Zr2NbN3 in No. 71 by DFT-PBE -> volume 11.7 Å^3/atom
NaCl-type thallium monoiodide, +1% (001) biaxial strain by DFT-r2SCAN -> calculated lowest direct bandgap 2.611 eV [experiment: unstrained TlI (Cmcm): band gap = 2.8 eV]
δ-AuSn in No. 194 by DFT-PBEsol -> electronic density of states near the Fermi level (within about 0.2 eV) 0.335 states/eV per atom, mean carrier speed at the Fermi energy 11.28 10⁵ m/s
Al2NP in No. 156 by DFT-PBEsol -> E_f -0.71 eV per atom
ScLuAl2O6 in No. 121 by MACE-MPA-0 (machine-learned potential) -> volume 9.7 Å^3/atom
GeSiS4 in No. 82, -1.5% axial strain in the [001] direction by PBE0@PBE -> calculated lowest direct bandgap 4.367 eV
Mo4Se5Te3 in P3m1 by PET-MAD-S 1.6+D3(BJ) (machine-learned potential) -> elastic stiffness constant C44 12.15 GPa, Voigt-Reuss-Hill Poisson ratio ν_VRH 0.210
Cd5Zn5S2Te8 in No. 8, +1% (100) biaxial strain by DFT (LDA) (remark: doubtful: the gap is so narrow that the bands may be inverted) -> hole effective mass (harmonic mean over directions) 0.153 m_e